First-principles data

Calculations on the gas-phase dissociative electron attachment e⁻ + TeMe → Te⁻ + CH3 with PBE0-D3(BJ)//ωB97X-D3(BJ) (remark: not checked against measurements) yield a 0 K thermochemical threshold energy of 0.38 eV.
Calculations on the reaction HCl(g) → HCl(surface, split or whole) on initially bare anatase TiO2(101), after adsorbing 5.2 HCl per nm² (1.16 nm² cell) with HSE06//r²SCAN+rVV10 (remark: not checked against measurements) yield an integral reaction energy at this coverage, averaged from zero coverage of -0.97 eV and an average reaction energy from 3.4 per nm² to this coverage of -1.02 eV.
Calculations on the reaction O-[C5H13O2Si]* + Hf(NMe2)4 → O-Hf(NMe2)3* + [C5H13O2Si]NMe2 (Hf(NMe2)4 = tetrakis(dimethylamido)hafnium) at a full inhibitor layer of trimethoxy(propyl)silane (bound by Si(nPr)(OMe)3 + H* → SiC5H13O2* + CH4O; 2.8 per nm²), less one molecule per cell, on amorphous SiO2 with 4.1 OH per nm² (1.45 nm² cell) with rev-vdW-DF2//r²SCAN+rVV10 (remark: not checked against measurements; an unconfirmed saddle; one patch of a glass that a learned potential made; the slab has a lower form) yield a TS energy relative to separated reactants of 1.47 eV and an activation energy from the adsorbed state of 2.22 eV.
With r²SCAN+rVV10, we obtain for (Gd, Ta)-codoped t-ZrO₂ (P42/nmc) with dopants on 3.12% and 3.12% of cation sites, respectively (0 GPa, Zr₃₀GdTaO₆₄ quasirandom supercell, single configuration) an effective number of nearest neighbors of Gd of 7.7, a mean interatomic distance from Gd to its bonded neighbors of 2.325 Å, an effective number of nearest neighbors of Zr of 6.7, a mean interatomic distance from Zr to its bonded neighbors of 2.155 Å, an effective number of nearest neighbors of Ta of 4.4 and a mean interatomic distance from Ta to its bonded neighbors of 1.935 Å.
With ωB97M-V/SMD//B3LYP-D4 with 12 explicit outer waters plus a DLPNO-CCSD(T) correction found without them, we obtain for the ionic dissociation of NH₂OH in liquid H2O yielding NH₂O⁻ + H⁺ (ligand, in any protonation state: hydroxylamine) (remark: the method's mean absolute error on like measurements is 1.0 log units) a −log₁₀ Ka (T = 25 °C) of 12.3.
Calculations on an isolated neutral Sn–I atom pair (collision: head-on, energy: CM frame, electronic state: lowest found) with scalar-relativistic r²SCAN (remark: not checked against measurements) yield a closest-approach distance at 1 eV of 2.089 Å, a closest-approach distance at 3 eV of 2.003 Å, a closest-approach distance at 10 eV of 1.818 Å, a closest-approach distance at 30 eV of 1.572 Å, a closest-approach distance at 100 eV of 1.266 Å and a closest-approach distance at 300 eV of 1.006 Å.
With harmonic transition-state theory on rev-vdW-DF2, we obtain for the reaction N2* → 2 N* on Al-terminated γ-TiAl(110) (remark: this method missed its lab check on barriers) a log10 of the forward rate constant in s⁻¹ at 200 °C of 9.7, a log10 of the forward rate constant in s⁻¹ at 300 °C of 10.3, a log10 of the forward rate constant in s⁻¹ at 400 °C of 10.7, a common logarithm of the rate constant of the back reaction in s⁻¹ per site, at 300 °C and unit coverages of -15.7 and a log10 of the reaction probability per incident gas molecule at 300 °C of 0.0.
Calculations on an isolated neutral Sr–W atom pair (collision: head-on, energy: CM frame, electronic state: lowest found) with scalar-relativistic ωB97M-V (remark: not checked against measurements; lacks spin-orbit coupling, which matters here) yield a closest-approach distance at 1 eV of 2.289 Å, a closest-approach distance at 3 eV of 2.016 Å, a closest-approach distance at 10 eV of 1.713 Å, a closest-approach distance at 30 eV of 1.468 Å and a closest-approach distance at 100 eV of 1.186 Å.
Calculations on silicon carbide (space group P6₃mc) (4H, uniaxial compressive stress along [0001]) with r²SCAN yield an energy increase ΔE over the unstrained state at 0.8% compressive strain of 1.2 meV/atom, an energy increase ΔE over the unstrained state at 2% compressive strain of 7.6 meV/atom, an energy increase ΔE over the unstrained state at 4% compressive strain of 30.9 meV/atom, an energy increase ΔE over the unstrained state at 6% compressive strain of 70.9 meV/atom, an energy increase ΔE over the unstrained state at 8% compressive strain of 128.0 meV/atom and an energy increase ΔE over the unstrained state at 10% compressive strain of 202.5 meV/atom.
Calculations on an In atom (neighbours O at 2.10, 2.11, 2.12 and 2.27 Å; nearest metal In at 2.92 Å; 1.49 Å from the defect) at an O vacancy (charge +1; the missing O was bonded to 3 In and 1 Ga; nearest metals In at 1.5 Å, In at 2.1 Å, In at 2.4 Å, Ga at 2.8 Å and In at 3.6 Å) in amorphous InGaZnO₄ generated with a cooling rate of 270 K/ps with HSE06 on r²SCAN geometries (remark: a learned potential made the glass; this form is never the stable one in HSE06) yield a spin-up minus spin-down s-electron count in the atomic PAW sphere of 0.041 electrons, a p component of the local spin magnetization in the PAW sphere of 0.017 electrons and a d spin density integrated over the atom's PAW sphere of 0.008 electrons.
With r²SCAN molecular dynamics, we obtain for one impact of a neutral 6.8 eV Xe atom on bare Pt(111) (incident at 45° from the normal, on a line that passes 1.31 Å from Pt at the top and 1.61 Å from Pt at the top, slab at 0 K, depths below the host's highest atom, negative above it) (remark: one trajectory, not a mean) a potential energy gained by the system at time 129.2 fs of 2.62 eV, a potential energy gained by the system at time 135 fs of 2.60 eV, a potential energy gained by the system at time 191.3 fs of 1.64 eV, a potential energy gained by the system at time 243.1 fs of 1.68 eV, a potential energy gained by the system at time 294.7 fs of 1.37 eV and a potential energy gained by the system at time 346.7 fs of 0.90 eV.
With transition-state theory on r²SCAN+rVV10, we obtain for the reaction Hf(NMe2)4 → Hf(NMe2)3* + NMe2* (Hf(NMe2)4 = tetrakis(dimethylamido)hafnium) at a full inhibitor layer of thiophene (bound by thiophene → C4H4S*; 2.7 per nm²) on clean (110) facet of W (supercell area 1.48 nm², p_gas = 10 Pa) (remark: not checked against measurements; with estimated vibrations) a log₁₀ of the Arrhenius prefactor for the surface reaction starting from the adsorbed state, in s⁻¹, at 250 °C of 8.2 and a log10(k/s⁻¹) from the adsorbed state at 250 °C of -6.5.
With ωB97M-V//ωB97X-D3(BJ), we obtain for the gas-phase dissociation POCl⁻ → PCl + O⁻ (remark: not checked against measurements) a dissociation energy at 0 K of 6.43 eV.
With r²SCAN-D4/SMD//B3LYP-D4, we obtain for Si–O bond cleavage in SiF₃-OSi(OH)₂F (a cluster model of SiO₂) by OH⁻ in aqueous solution (microsolvated by 3 extra waters, 1 mol/L etchant, associative route) (remark: this method missed its lab check; the vibrations don't confirm a saddle) a ΔG‡(TS1) vs. separated reactants (Si–O formation, 25 °C) of -30.6 kJ/mol.
With rev-vdW-DF2, we obtain for N(ads) on Mo(110) predosed with B to 23.2 atoms per nm² (supercell area of 1.12 nm²) a net Bader charge of the adsorbate of -1.99 e, an adsorption-induced work function shift Δφ of -0.12 eV and a largest harmonic frequency of the adsorbed species of 1212 1/cm.
Calculations on tetragonal (P42/nmc) ZrO2 with Ge on 6.25% of the cation sites (clamped to the polar phase's (001) plane at +3% biaxial strain, in its own lowest orientation, one quasi-random Zr30Ge2O64 cell) with HSE06 on r²SCAN+rVV10 geometries (remark: the same calculation in r2SCAN+rVV10 missed its lab check; the tetragonal cell is distorted, and is tetragonal only on average) yield a relative energy ΔE (vs. monoclinic film) of 36.2 meV per formula unit.